compound; space group; system; functional; remark; result
Ba2Mg4InGa3; P-4m2; Zn_Mg defect (site 2 of 3), substituted fraction x = 1/16; LDA; -; density of states within about 0.4 eV of the Fermi level 0.619 states/eV per atom
ZrTi2MoZn2; Cmmm; -; r²SCAN; -; energy of formation -0.18 eV/atom
ScZrGe; P4/nmm; (001) surface, slab thickness = 7.5 Å; r2SCAN+rVV10; -; work function 3.10 eV
YCuAs2; C2/m; Sb_As defect (4-fold site), substituted fraction x = 1/16; HSE06; doubtful: the cell isn't fully relaxed; density of states within about 0.4 eV of the Fermi level 0.122 states/eV per atom
TlAlMo2O8; P-3m1; (10-10) surface, slab thickness = 4.8 Å; HISS; doubtful: it includes the strain energy of another functional's geometry; surface energy 2.06 J/m2
MgHg3Zn2S6; Cm; neutral v_S defect (next to 3 Hg and 1 Zn), pure-element reservoirs, 36-atom supercell; r²SCAN; -; defect formation energy 1.64 eV
SnPt3S2Se6; Pm; 2D sheet, 2 monolayers; rVV10; doubtful; ionization energy 5.70 eV
SrCa3Cu4; P3m1; Sc_Ca defect (site 3 of 3), substituted fraction x = 1/12; PBEsol; -; density of states within about 0.4 eV of the Fermi level 0.648 states/eV per atom
YRuIrB2; I-4m2; -; r²SCAN; -; density of states within about 0.4 eV of the Fermi level 0.285 states/eV per atom
MgRuGa; I4mm; (110) surface, 11.2 Å film; r²SCAN; -; "mean distance to the nearest neighbour 2.578 Å; distance between the film's outermost nuclei 9.149 Å; shortest distance between two atoms 2.453 Å"
CdZn2O3; I4/mmm; (110) surface, slab thickness = 4.5 Å; r²SCAN; -; "mean distance to the nearest neighbour 2.122 Å; distance between the film's outermost nuclei 2.528 Å; shortest distance between two atoms 2.065 Å"
FrRbO4; C2/m; Cl substituting for O (site 1 of 2), 1 in 16; SCAN; -; density of states within about 0.4 eV of the Fermi level 1.317 states/eV per atom